Computed values

Compound & Space group & System & Functional & Remark & Result \\
\hline
SnTe3 & P4/nmm & started as P4/nmm & HSE06 & - & density of states N(E) averaged over approximately EF ± 0.2 eV 0.379 states/eV per atom \\
cubic Ti3Ru & Fm-3m, #225 & - & r²SCAN & - & density of states N(E) averaged over approximately EF ± 0.2 eV 0.690 states/eV per atom; mean magnitude of the group velocity on the Fermi surface 4.211 10⁵ m/s; near-EF spin polarization 2.98 %; largest local spin magnetic moment μ_spin 1.237 Bohr magnetons \\
ZrPt2SSe5 & P3m1 & - & rev-vdW-DF2 & - & density of states N(E) averaged over approximately EF ± 0.2 eV 0.157 states/eV per atom \\
NbW3C4 & Fmm2 & - & HSE06 & - & density of states N(E) averaged over approximately EF ± 0.2 eV 0.264 states/eV per atom \\
tetragonal Pb2CdTe3 & I4/mmm, #139 & at the lattice parameters of Hg2CdTe3 & r²SCAN+SOC & - & density of states N(E) averaged over approximately EF ± 0.2 eV 0.141 states/eV per atom \\
rhombohedral CoNi2Ge4 & R-3m, #166 & - & vdW-DF2 & - & density of states N(E) averaged over approximately EF ± 0.2 eV 0.411 states/eV per atom \\
rhombohedral YCoF6 & R-3, #148 & - & PBEsol & doubtful: the average over energy may be far from the value at the Fermi level itself, and can even change the other way & density of states N(E) averaged over approximately EF ± 0.2 eV 0.887 states/eV per atom \\
CdInN & P4/nmm & - & rev-vdW-DF2 & - & density of states N(E) averaged over approximately EF ± 0.2 eV 0.163 states/eV per atom \\
BeSn2ZnTe4 & C2/m & -2% biaxial strain in the (001) plane & r²SCAN & - & density of states N(E) averaged over approximately EF ± 0.2 eV 0.259 states/eV per atom \\
Hf4MnCu & P4/mmm & - & r²SCAN & - & density of states N(E) averaged over approximately EF ± 0.2 eV 1.016 states/eV per atom; near-EF spin polarization -45.49 %; largest local spin magnetic moment μ_spin 2.439 Bohr magnetons \\
tetragonal HfAu5Zn4 & P4/mmm, #123 & biaxial ε∥ = -2%, (001) plane & PBEsol & - & density of states N(E) averaged over approximately EF ± 0.2 eV 0.371 states/eV per atom; average in-plane stress (tensile positive) -1.971 GPa \\
tetragonal YRuPO & P4/nmm, #129 & - & r²SCAN & - & density of states N(E) averaged over approximately EF ± 0.2 eV 0.279 states/eV per atom \\
TiNb2Si2 & P4/mbm & -2.25% biaxial strain in the (001) plane & TPSS & - & density of states N(E) averaged over approximately EF ± 0.2 eV 0.278 states/eV per atom \\
A15 V3Au & Pm-3n & -2% uniaxial strain along [110] & LDA & - & density of states N(E) averaged over approximately EF ± 0.2 eV 1.774 states/eV per atom \\
tetragonal MnFeSe2 & P-4m2, #115 & under uniaxial strain of +3% in the [001] direction, other dimensions fixed & TM & - & density of states N(E) averaged over approximately EF ± 0.2 eV 0.495 states/eV per atom; mean magnitude of the group velocity on the Fermi surface 3.417 10⁵ m/s; near-EF spin polarization 37.55 %; largest local spin magnetic moment μ_spin 2.178 Bohr magnetons \\
tetragonal Ag2TlSe2 & I4/mmm, #139 & - & LDA & - & density of states N(E) averaged over approximately EF ± 0.2 eV 0.695 states/eV per atom \\